CAM-B3LYP predicts that Hf2TiS3Se3 (No. 146) has a computed band gap E_g of 3.56 eV.

hybrid DFT (HSE06) gives MnFeCo3Ni2Pd (No. 2) a computed band gap E_g of 0.00 eV.

hybrid DFT (HSE06) predicts that the (101) surface of Zr5GaSn2 (No. 140) (12.2 Å thick film) has a computed band gap E_g of 0.00 eV.

hybrid DFT (HSE06) predicts that AlIn4P3Sb2 (No. 44) has a computed band gap E_g of 0.45 eV.

rVV10 predicts that a 2D form of TiP2O6F2 (No. 164) (2 ML) has a computed band gap E_g of 2.30 eV.

sX-LDA predicts that the (11-20) surface of ZnAl4As4Se (R3m) (6.0 Å film) has a computed band gap E_g of 0.77 eV.

BEEF-vdW predicts that the (11-20) surface of CaAuAs (No. 187) (15.2 Å thick film) has a computed band gap E_g of 0.00 eV.

rVV10 predicts that LaTe2S (Cmcm) has a computed band gap E_g of 0.00 eV.

DFT (r2SCAN) predicts that Sc4InC2S (P-6m2) has a computed band gap E_g of 0.00 eV.

MGGAC predicts that the (110) surface of PtPdCu2 (No. 225) (8.4 Å thick film) has a computed band gap E_g of 0.00 eV.

r2SCAN+rVV10 predicts that the (100) surface of TiNi2Al5 (No. 139) (5.9 Å thick film) has a computed band gap E_g of 0.00 eV.

DFT-LDA predicts that Sr3CaPd2Ni2As8 (Cm) has a computed band gap E_g of 0.00 eV.

hybrid DFT (HSE06) predicts that Cr2AsPS8 (No. 8) has a computed band gap E_g of 1.61 eV.

vdW-DF-C09 predicts that Hg3Zn3SeS3Te2 (No. 8) (remark: doubtful: the gap is so narrow that the bands may be crossed or inverted) has a computed band gap E_g of 0.11 eV.

DFT (PBEsol) gives the (010) surface of FeNiB2 (No. 11) (6.0 Å thick film) a computed band gap E_g of 0.00 eV.

PBEsol+DMFT predicts that the (001) surface of SrCoGe2O6 (No. 15) (5.3 Å thick film) has a computed band gap E_g of 2.98 eV.

DFT (PBEsol) predicts that InAl5SbAs5 (No. 25) has a computed band gap E_g of 0.56 eV.

AM05 gives Sn3SiGe (Imm2) a computed band gap E_g of 0.00 eV.

DFT (PBEsol) gives Ti3Ir2NiSi3 (P-62m) a computed band gap E_g of 0.00 eV.

hybrid DFT (HSE06) predicts that KInTe2 (I-42d) has a computed band gap E_g of 2.03 eV.

HISS predicts that Mg2PdSn2 (No. 141) has a computed band gap E_g of 0.00 eV.

r2SCAN+SOC predicts that the (110) surface of CuZnBi (F-43m) (10.9 Å film) has a computed band gap E_g of 0.00 eV.

hybrid DFT (HSE06) predicts that the (10-11) surface of Pt6Ga8Ge (No. 148) (11.8 Å thick film) has a computed band gap E_g of 0.00 eV.

HISS gives Ag2ZnF5 (No. 63) a computed band gap E_g of 0.00 eV.